A Cr_{Ti} center in rutile TiO2 (charge -1, spin 3/2, about D2h symmetry, nucleus: Ti with 6 O at 1.89 to 2.00 Å, 2.91 Å from the atom with the most spin, mean of 2 alike) was studied in PBEsol on HSE06 geometries (remark: hardly checked against measurements for such a metal), where its isotropic hyperfine parameter a for ⁴⁷Ti equals -1.28 MHz and its ⁴⁷Ti anisotropic hyperfine coupling b (A∥ = a + 2b) equals -0.07 MHz.